HSE run on FeNiCo2Ge8 [Immm, No. 71] finished: bulk modulus K = 120 GPa
r²SCAN run on 4H-silicon carbide, at 2.5 gigapascals finished: bulk modulus K = 237 GPa; vs experiment: SiC (4H, P63mc) at ambient pressure: bulk modulus 220 GPa (300 K, adiabatic, from measured elastic constants)